First-principles data

## tetragonal Ti2Ge (I4/mmm)
PBEsol+SOC results
remark: doubtful: it includes the strain energy of another functional's geometry
formation energy: -0.55 eV per atom